DFT results

* cubic Ga$_{4}$Ge$_{9}$P$_{10}$Te$_{3}$ [Pm$\bar{3}$, no. 200]: r²SCAN+rVV10 shear modulus 44 GPa, Young's modulus 112 GPa
* cubic La$_{2}$PdPb$_{6}$ [Fm$\bar{3}$m, no. 225]: r²SCAN formation energy -0.41 eV per atom
* (1 0 0) cubic ScNiAs surface [F$\bar{4}$3m, no. 216]: RPBE adsorption energy of H by RPBE -0.32 eV
* Ti3Al2Si4 [Amm2]: r²SCAN shear modulus 104 GPa, Young's modulus 246 GPa
* triclinic Cs$_{3}$Ta$_{2}$As$_{4}$O$_{12}$Cl [P$\bar{1}$, no. 2]: r²SCAN density 4.86 g/cm³, energy above competing phases 6 meV/atom, cohesive energy 5.05 eV/atom
* (0 0 1) m-Nb$_{12}$O$_{29}$ surface: r²SCAN work function 3.27 eV
* tetragonal YMnFeO$_{4}$ [P4$_{1}$22, no. 91]: r²SCAN shear modulus 61 GPa, Young's modulus 162 GPa
* Dy10TiSi9O34 [Cm], (31-2) surface: r²SCAN (remark: may be polar) surface energy 1.36 J/m²
* tetragonal Ba$_{2}$SrIn$_{2}$O$_{6}$ [I4/mmm, no. 139]: HSE06 formation energy -2.23 eV per atom
* cubic ordered AcGa$_{0.5}$Al$_{0.5}$O$_{3}$ [Fm$\bar{3}$m, no. 225], vanadium dopant on an actinium site: the study of a defect (r²SCAN, against HSE06's band edges) defect's formation energy in mid-gap, under the growth that favours it 3.14 eV
* (2 2 1) cubic Mg$_{4}$Ni$_{4}$RuRh$_{3}$In$_{4}$ surface [P$\bar{4}$3m, no. 215], no spin: r²SCAN surface energy 1.64 J/m²
* rhombohedral K$_{3}$B$_{6}$O$_{10}$Br [R3m, no. 160]: r²SCAN formation energy -2.54 eV per atom
* triclinic MgNb$_{4}$O$_{10}$ [P1, no. 1], interstitial hydrogen ($\mathrm{H_{i}}$): r²SCAN, against HSE06's band edges formation energy of interstitial H⁺ at the valence-band top -0.09 eV
* orthorhombic TaIr$_{2}$ [Pnma, no. 62], no spin: r²SCAN density 20.47 g/cm³, cohesive energy 8.08 eV/atom, states at Fermi level 0.476 per eV per atom
* trigonal TlY$_{2}$CuO$_{4}$ [P$\bar{3}$m1, no. 164]: the study of doping limits (r²SCAN, against HSE06's band edges) p-type doping limit above the valence-band top 0.30 eV
* orthorhombic BaCdH$_{4}$ [Pnma, no. 62]: r²SCAN volume 15.4 Å³ per atom
* Si24O48(O2) [I-4m2]: HSE06 computed band gap 5.26 eV
* Ge5TeSe4 [C2/m]: r²SCAN formation energy -0.10 eV per atom
* triclinic Gd$_{12}$Al$_{12}$O$_{35}$ [P1, no. 1]: r²SCAN (remark: the magnetic order is undecided) magnetic moment 0.00 μB per atom
* monoclinic KNaCuNbOTe$_{3}$ [P2$_{1}$/c, no. 14], antimony dopant on a tellurium site (SbTe): the study of a defect (r²SCAN, against HSE06's band edges, with one trapped carrier's self-interaction removed) dopant's formation energy in mid-gap 1.35 eV
* Fe2O3 [Cmcm]: r²SCAN computed least direct gap 1.53 eV; vs experiment: Fe2O3 (corundum, R-3c): smallest direct gap = 2.58 eV (photoelectrochemical spectral response)
* triclinic TlLa$_{15}$AcIr$_{15}$O$_{48}$ [P1, no. 1]: r²SCANh volume 12.8 Å³ per atom
* (01$\bar{1}$2) rhombohedral Fe$_{8}$Ga surface [R$\bar{3}$, no. 148]: r²SCAN surface energy 2.39 J/m²
* orthorhombic Ag$_{2}$CdGeS$_{4}$ [Pna2$_{1}$, no. 33]: HSE06 computed band gap 2.01 eV; vs experiment: band gap = 2.32 eV (orthorhombic, Pna2_1)